| formula | space group | lab value | method | superconducting Tc within the isotropic approximation to Eliashberg theory [K] |
|---|---|---|---|---|
| L12 YAl3 | Pm-3m | - | isotropic Eliashberg theory in PBEsol | 0.0 |
| Zr6IrBi2 | P-62m | - | isotropic Eliashberg theory in PBEsol | 0.5 |
| ScMgZr | P4mm | - | isotropic Eliashberg theory in PBEsol | 1.0 |
| Nb3Be2 | P4/mbm | superconducting temperature = 2.3 K (tetragonal) | isotropic Eliashberg theory in PBEsol | 5.7 |
| Ba4MgCd3 | Im-3m | - | isotropic Eliashberg theory in PBEsol | 0.2 |
| LiCaCu2As2 | P-3m1 | - | isotropic Eliashberg theory in PBEsol | 0.0 |
| RaSr2Ca | P4/mmm | - | isotropic Eliashberg theory in PBEsol | 0.0 |
| Lu4Se3S | R-3m | - | isotropic Eliashberg theory in r2SCAN | 1.9 |
| YO | Fm-3m | - | isotropic Eliashberg theory in PBEsol | 13.4 |
| Th2IrSi3 | Imm2 | - | isotropic Eliashberg theory in PBEsol | 0.3 |
| BaPt | P63/mmc | - | isotropic Eliashberg theory in PBEsol | 0.0 |
| LiPbSn2 | P4/mmm | - | isotropic Eliashberg theory in PBEsol | 3.1 |
| CaRh6Sb4 | P-6m2 | - | isotropic Eliashberg theory in PBEsol | 0.0 |
| Sc2PbC MAX phase | - | - | isotropic Eliashberg theory in PBEsol | 0.0 |
| PdAu2 | I4/mmm | - | isotropic Eliashberg theory in PBEsol | 0.0 |
| LiRh6SiP3 | P-6m2 | - | isotropic Eliashberg theory in PBEsol | 0.6 |
| LiPdSb | F-43m | - | isotropic Eliashberg theory in PBEsol | 0.9 |
| ScNb2Ru3 | P-3m1 | - | isotropic Eliashberg theory in PBEsol | 2.0 |
| Li5GeSi | R3m | - | isotropic Eliashberg theory in PBEsol | 0.0 |
| CaBeSi | P-6m2 | - | isotropic Eliashberg theory in PBEsol | 0.3 |
| BaRhH8 | Fm-3m | - | isotropic Eliashberg theory in r2SCAN | 52.3 |
| Pd2CdGa | P4/mmm | - | isotropic Eliashberg theory in PBEsol | 0.0 |
| Zr2P3S | P4mm | - | isotropic Eliashberg theory in PBEsol | 1.6 |
| WP2 | Cmc21 | - | isotropic Eliashberg theory in PBEsol | 0.0 |